{"formula": "Pt₂Ni₂Ru₃Rh", "sg": "I4mm, #107", "xc": "DFT-HSE06", "volume [Å³/atom]": 13.1}
{"formula": "CuSn₂Te₃", "sg": "Immm, #71", "case": "+3.6% uniaxial strain along [100]", "xc": "DFT-r2SCAN", "volume [Å³/atom]": 28.0}